{"formula": "ilmenite-type zinc metatitanate", "sg": "R-3, no. 148", "xc": "DFT-PBEsol", "formation energy [eV per atom]": -2.46, "lab value": "formation enthalpy -309.1 kcal/mol (298 K)"}